{"formula": "orthorhombic Ti3CAs", "sg": "Cmcm", "xc": "r2SCAN", "mean atomic volume [A^3/atom]": 13.7}
{"formula": "hexagonal Ac2PtTe", "sg": "P63/mmc", "xc": "r²SCAN+rVV10", "mean atomic volume [A^3/atom]": 34.3}
{"formula": "chalcopyrite LiInSe2", "xc": "HSE06+D3", "mean atomic volume [A^3/atom]": 24.7}
{"formula": "wurtzite-stannite Cu2HgSiS4", "xc": "r²SCANh", "mean atomic volume [A^3/atom]": 19.2}